First-principles data

L21 AlNbRu₂, neutral antisite Al on the Ru sublattice (Al_Ru), 32-atom host supercell
functional: DFT-r2SCAN
remark: doubtful
N(E) within ~0.4 eV of EF: 0.161 states/eV per atom

Al₃N₆Sc₂Y (space group Cm)
functional: DFT-PBE
electron effective mass: 0.52 m_e

AlAs₃GaIn (11-20) (space group P3m1), 8.2 Å thick film
functional: DFT (LDA)
VBM depth below vacuum: 5.28 eV

O₄TiZr (space group Pnc2)
functional: DFT-PBE
volume: 11.7 Å³/atom

AgO (101) (space group P4₂/mmc), 8.3 Å thick film
functional: DFT-PBEsol
work function: 5.53 eV

In₂Sb₂SeTe₅ (010) (space group Cm), 4.3 Å thick film
functional: DFT-PBE
EA: 3.67 eV

CdHgS₂ (100) (space group Pmn2₁), 8.5 Å thick film
functional: DFT-r2SCAN
surface energy σ: 0.30 J/m2

Al₃Ba₃Ge₂Si (10-10) (space group R32), 8.7 Å thick film
functional: DFT-PBEsol
N(E) within ~0.2 eV of EF: 0.581 states/eV per atom

GeSi₂Sn (space group R3m), Sb-for-Ge substitution (Sb_Ge), 25% Sb doping, -2.4% biaxial strain in the (0001) plane
functional: DFT-PBE
N(E) within ~0.4 eV of EF: 0.214 states/eV per atom

BaHf₂O₆Sr (space group Fm-3m)
functional: DFT-PBE
E_form: -3.39 eV atom⁻¹

GaIn₃Te₄ (space group I422)
functional: DFT (LDA)
volume: 28.7 Å³/atom

Li4GeSiS6 (space group Cm), (010) surface, 17.7 Å film
functional: PBE+D3
EA: 3.67 eV